Simulation summary

crystal & case & method & remark & result \\
\hline
compacted SiO2 glass & one CO molecule & PBE0-D3(BJ) on r2SCAN+rVV10 geometries & not checked against measurements; the glass is a bond-switching model & insertion energy at the most favorable site (from the gas phase, negative when bound, median across 5 cells) -0.04 eV \\
P-doped amorphous SiO2 (PSG) with eight Si atoms for every P atom (simulation cell Si32P4O74) & one HF molecule & r2SCAN+rVV10 & not checked against measurements; the glass is a bond-switching model & insertion energy at the most favorable site (from the gas phase, negative when bound, median across 5 cells) -0.80 eV; median solution energy over 5 cells with zero-point correction (most favourable site in each, relative to the free gas, negative if bound) -0.72 eV \\
hydrogenated amorphous silicon (a-Si:H) containing 10% hydrogen (H12Si108 supercell) & one HCl molecule & r2SCAN+rVV10 & not checked against measurements; a learned potential made the glass; for the intact gas, which may also react with the glass & insertion energy at the most favorable site (from the gas phase, negative when bound, median across 5 cells) -0.17 eV; median solution energy over 5 cells with zero-point correction (most favourable site in each, relative to the free gas, negative if bound) -0.14 eV \\
a-BN (sp²) & one NH3 molecule & PBE0-D3(BJ) on r2SCAN+rVV10 geometries & not checked against measurements; the glass is a bond-switching model; for the intact gas, which may also react with the glass; in some cells counted from a lower form of the glass & insertion energy at the most favorable site (from the gas phase, negative when bound, median across 5 cells) -1.57 eV \\
InGaZnO4 with an amorphous structure & one He atom & r2SCAN on r2SCAN+rVV10 geometries & not checked against measurements; a learned potential made the glass & insertion energy at the most favorable site (from the gas phase, negative when bound, median across 5 cells) 0.32 eV \\
organosilicate glass (SiCOH) with two methyl groups to three Si (modelled as Si27C18O45H54) & one CO2 molecule & r2SCAN+rVV10 & not checked against measurements; the glass is a bond-switching model & insertion energy at the most favorable site (from the gas phase, negative when bound, median across 5 cells) -0.40 eV; median solution energy over 5 cells with zero-point correction (most favourable site in each, relative to the free gas, negative if bound) -0.38 eV \\
amorphous SiOCN with 11 at.% H (Si40O40N18C10H14 model) & one Xe atom & r2SCAN+rVV10 & not checked against measurements; the glass is a bond-switching model & insertion energy at the most favorable site (from the gas phase, negative when bound, median across 5 cells) -0.40 eV; median solution energy over 5 cells with zero-point correction (most favourable site in each, relative to the free gas, negative if bound) -0.40 eV \\
amorphous hydrogenated silicon carbonitride (a-SiCN:H) containing 39 at.% hydrogen (Si36N22C28H54 model) & one He atom & rev-vdW-DF2 on r2SCAN+rVV10 geometries & not checked against measurements; the glass is a bond-switching model & insertion energy at the most favorable site (from the gas phase, negative when bound, median across 5 cells) -0.05 eV \\
amorphous Al2SiO5 & one He atom & r2SCAN on r2SCAN+rVV10 geometries & not checked against measurements; a learned potential made the glass; in some cells counted from a lower form of the glass & insertion energy at the most favorable site (from the gas phase, negative when bound, median across 5 cells) 0.07 eV \\